Formula; Symmetry; Case; Method; Remark; Electron affinity (EA) [eV]
C10H12Br4N2Pb; C2/m, #12; (110) surface plane, PbBr2 termination above 2 H, from the bulk band edges; HSE; -; 4.9
Na3(HSO4)(SO4); P21/c; (010) surface, ending in half a plane of Na over O, from the bulk band edges; HSE; -; -1.0
Ca3N3V; Cmcm, #63; (110) surface plane, Ca termination above N and Ca, from the bulk band edges; HSE; -; 0.7
BaCuO3Sr; C2/m, #12; (001) surface plane, Ba termination above O, from the bulk band edges; r²SCAN; The ionisation energy lies outside the usual range, so it may be wrong; 0.5
AgBiP2S6; P-1, #2; (101) surface plane, AgS2 termination above Bi, from the bulk band edges; r2SCAN+rVV10; -; 4.6
CdCl4Na2; Pbam, #55; (010) surface plane, Cl termination above Cd, from the bulk band edges; r²SCAN; -; 3.4
double perovskite CrNbO6Sr2; -; (110) surface plane, half a plane of O termination above Sr2CrNbO2, from the bulk band edges; r2SCAN+U; -; 3.6
Ag2CdSe2SiTe2; C2, #5; (001) surface plane, half a plane of Cd termination above Te, from the bulk band edges; HSE; -; 4.3
Cr(SO4)F; C2/c; (001) surface, ending in half a plane of Cr over O, from the bulk band edges; HSE; -; 5.6
CsSe3Sn; P-1, #2; (11-1) surface plane, Se termination above Se and SnSe, from the bulk band edges; r2SCAN+rVV10; -; 4.4
Be2GeO7Pr2; P-421m, #113; (101) surface plane, Pr termination above 2 O, from the bulk band edges; r²SCAN; 4f levels left out; 1.1
CaCo2F6; P-31m, #162; (10-10) surface plane, half a plane of CaF2 termination above CoF2, from the bulk band edges; r2SCAN+U; -; 2.3
BaDy2S4; Pnma, #62; (100) surface plane, Ba termination above S, from the bulk band edges; r2SCAN+rVV10; 4f levels left out; 2.5
β-CrPO4; Cmcm; (112) surface, ending in O over O, from the bulk band edges; HSE; -; 4.6
MnO6PdTe; P-31c, #163; (10-12) surface plane, 2 O termination above 2 O and PdTe, from the bulk band edges; r2SCAN+U; -; 5.5
MgP4Si2Zn; I-4, #82; (101) surface plane, half a plane of P termination above Mg, from the bulk band edges; HSE; -; 3.2
NaYO2; C2/c; (24-1) surface, ending in NaYO2 over NaYO2, from the bulk band edges; HSE; -; -0.4
Cl4Cs2Mg; Pnma, #62; (101) surface plane, 2 Cl termination above Cs and Cl, from the bulk band edges; HSE; -; 1.2
Na2O5Si2; P21/c, #14; (001) surface plane, Na termination above NaO, from the bulk band edges; HSE; -; -0.3
weberite-type NbO7Pr3; -; (001) surface plane, Pr2O3 termination above 2 O, from the bulk band edges; r²SCAN; 4f levels left out; 1.2
TaVO5; P4/n; (100) surface, ending in O over O and TaVO, from the bulk band edges; r²SCAN; -; 5.8
quadruple perovskite CaCu3Mn4O12; Im-3, #204; (310) surface plane, O termination above CuMn2 (out of Cu2Mn2) and O, from the bulk band edges; r²SCAN; -; 4.9
Al6O11Sr2; Pnnm, #58; (010) surface plane, Sr termination above SrO2, from the bulk band edges; HSE; -; -0.7
CeClTe; Pnma, #62; (101) surface plane, Cl termination above Ce, from the bulk band edges; r2SCAN+rVV10; -; 4.2
CaPdF4; I4/mcm; (112) surface, ending in F over 2 F, from the bulk band edges; r²SCAN; -; 4.7
O6SbSmSr2; P21/c, #14; (010) surface plane, O termination above O and SrO, from the bulk band edges; HSE; 4f levels left out; 1.5
IrO6SrTe; P312, #149; (0001) surface plane, half a plane of IrTe termination above 3 O, from the bulk band edges; r²SCAN; -; 5.2
FLaMoO4; C2/m, #12; (110) surface plane, half a plane of O termination above half a plane of O and Mo, from the bulk band edges; r²SCAN; -; 4.4
Sr2SnO4; P42/ncm; (100) surface, ending in half a plane of O over O, from the bulk band edges; r²SCAN; -; 2.7
LaNiO2(O2); P-1; (011) surface, ending in half a plane of O over O, from the bulk band edges; r2SCAN+U; -; 5.0
BeCdTe2; I-42d, #122; (101) surface plane, half a plane of Te termination above Cd, from the bulk band edges; r2SCAN+rVV10; -; 2.8
Cu2SSiTe3Zn; Cm, #8; (11-1) surface plane, Te termination above Si, from the bulk band edges; r²SCAN; -; 4.5